LiAgF3 (Im-3) was studied in r²SCAN, where its density ρ equals 5.24 g cm⁻³, its energy relative to the most stable decomposition products equals 16 meV/atom, its cohesive energy per atom equals 3.47 eV atom⁻¹ and its electronic density of states at the Fermi level N(E_F) equals 0.65 per eV per atom.
Within r²SCAN+U, Mn2TeO6 (P312) is found to have a net spin moment of 0.89 Bohr magnetons per atom.
Within HSEsol, CsCdSb (P63/mmc) is found to have a net spin moment of 0.00 Bohr magnetons per atom.
In experiments on LaNiO3 (R-3c), the density is 7.212 g/cm³ (perovskite, from unit-cell volume). Within r²SCAN+U+rVV10, rhombohedral LaNiO3 is found to have a density ρ of 7.24 g cm⁻³, an energy relative to the most stable decomposition products of -59 meV/atom and an electronic density of states at the Fermi level N(E_F) of 0.13 per eV per atom.